DFT results

With RPBE//rev-vdW-DF2, we obtain for the reaction MoCl* → Mo* + Cl* on Mo(321) precovered with 7.2 Cl per nm² (simulation cell of 1.11 nm² in the surface plane) (remark: the barrier may be far too high, as the path may not begin at the reactant's lowest pose; the saddle has no imaginary mode on a rigid slab; the layer rearranges into a higher form than its reference, and a lower one may exist) a change in transition-state energy from the clean surface, with both energies relative to the gas of 3.12 eV.
Calculations on the dissociation of adsorbed CO2 into adsorbed CO and O on O-precovered Ru(0001) (11.8 O atoms per nm²) (simulation cell of 1.02 nm² in the surface plane) with RPBE//rev-vdW-DF2 (remark: it binds differently on the clean surface) yield a change in transition-state energy from the clean surface, with both energies relative to the gas of 1.51 eV.